{"formula": "manganese-doped Si3Ge (P-4m2) containing 7.5×10²⁰ cm⁻³ of substitutional Mn_Ge (6.25% of that sublattice)", "case": "ordered alloy, periodic array of neutral dopants, at the undoped r2SCAN lattice, site symmetry -42m", "xc": "DFT-r2SCAN", "remark": "not checked against measurements", "average bond length around Mn [Å]": 2.410, "off-centre displacement of manganese [Å]": 0.00, "total magnetization per dopant atom [Bohr magnetons]": 3, "⟨dNN⟩ of the replaced atom in the pure host [Å]": 2.396}